Simulation summary

PBEsol predicts that Li2AuSn in F-43m (at 3 GPa) has a computed energy gap of 0.0 eV.
SevenNet-l3i5 (machine-learned potential) predicts that IrCo2Si6 in P-3m1 has a C44 of 29.50 GPa, a VRH Poisson's ratio of 0.443, a longitudinal wave velocity of the polycrystalline aggregate of 5.423 km/s, an aggregate shear-wave velocity V_S of 1.733 km/s and a θ_D from elastic constants of 245.9 K.